Calculated properties

Formula, Symmetry, Case, Theory, Remark, Result
BaRh2In, P63/mmc, "(10-10) surface, 4.0 Å film", r2SCAN, -, vacuum work function 2.68 eV
hcp Sn, P63/mmc, "(10-11) surface, 10.2 Å film", r2SCAN, -, DOS within ~0.2 eV of E_F 0.599 states/eV per atom
cubic RbCdF3, Pm-3m, -, HSE06, -, calculated maximum bandgap in the neighbourhood of the Fermi energy 5.206 eV; calculated E_gap (HOMO-LUMO) 5.206 eV
Au4In3Sb, Pmm2, -, WC, doubtful: it includes the strain energy of another functional's geometry, E_form -0.14 eV per atom
FrCuO2, Cmcm, "(100) surface, 13.7 Å film", PBEsol, -, calculated minimum direct band gap 0.981 eV
MnRh2Al, Fm-3m, -, AM05, -, DOS within ~0.4 eV of E_F 0.589 states/eV per atom; spin polarization P close to the Fermi level 78.51 %; largest local magnetic moment (spin contribution) 3.335 Bohr magnetons
PtNi4Cu4, I4/mmm, "(100) face, film thickness 3.8 Å", r2SCAN, doubtful, spin polarization P close to the Fermi level -49.20 %
TiFe2Al5, I4/mmm, "(100) face, film thickness 3.9 Å", HSE06, -, calculated band-gap energy 0.00 eV
ZrNbTe4, C2/m, "free-standing 2D crystal, layer count 1", HSEsol, -, vacuum work function 4.77 eV
ScIn2Hf4N7, C2/m, "neutral In vacancy, 28-atom cell, from the pure elements", MACE-MPA-0 (machine-learned potential), -, ΔE_f -3.17 eV
L12 TiPd3, -, "(311) face, film thickness 3.5 Å", LDA, -, DOS within ~0.2 eV of E_F 0.810 states/eV per atom
ZrVRh6, P4/mmm, -, PBEsol, -, DOS within ~0.4 eV of E_F 0.768 states/eV per atom
CsAuZnTe2, C2/m, "Ga(Zn) center, substituted fraction x = 1/6", r2SCAN, -, energy of substitution 0.99 eV
neptunium monotelluride, Fm-3m, "(110) face, film thickness 8.6 Å", r2SCAN+SOC, -, DOS within ~0.2 eV of E_F 0.717 states/eV per atom; largest local magnetic moment (spin contribution) 4.180 Bohr magnetons; largest absolute orbital contribution to an atom's magnetic moment 1.536 Bohr magnetons
NbAu2, P6/mmm, "(10-10) face, film thickness 4.0 Å", PBEsol, -, surface energy 1.98 J/m²
BaSr3CaZn, I4/mmm, -, r2SCAN+SOC, -, DOS within ~0.4 eV of E_F 1.062 states/eV per atom; alloy formation enthalpy from the P4/mmm parent compounds Ba4CaZn and Sr4CaZn -8.351 meV per atom